Simulation summary

perovskite-phase CaTiO$_3$ with 1 scandium substituted for titanium and 1 hydrogen interstitial for every 8 formula units (zero-stress geometry in P1, lowest-energy atomic arrangement found, axes chosen so that a$_{pc}$ ≤ b$_{pc}$ ≤ c$_{pc}$) was studied in PBEsol on r2SCAN+rVV10 geometries (remark: not checked against measurements), where its average Born effective charge of H along the a axis equals 1.26 e, its mean Born charge of hydrogen in the b direction equals 0.35 e and its site-averaged BEC of H along c equals 0.33 e.